Simulation summary

DFT (r2SCAN) run on Ti2Ir3Al (Cmmm, #65) finished: CIE 1976 lightness = 74, colour parameter a* = 0.00, CIELAB yellow-blue coordinate b* = -3, CIELAB chroma = 3